Within PBEsol, orthorhombic CoIr3Ga12 (space group Amm2) is found to have a mean density of states in a window of roughly ±0.4 eV centred on E_F of 0.273 states/eV per atom and an E_mix (ref. IrGa3 and CoGa3, both P42/mnm) of -2.524 meV atom⁻¹.